DFT results

Compound & Case & Functional & Remark & Segregation energy from the ninth atomic layer to the top atomic layer, with that site's H gone to the gas as ½ H2 (negative if favourable) [eV] \\
\hline
biaxially strained H-covered Si(001)-(2×1), ε = −1.5% & neutral N atom on Si's site, 2.29 nm² surface cell & rev-vdW-DF2//r2SCAN+rVV10 & r2SCAN+rVV10 missed its lab check & -1.38 \\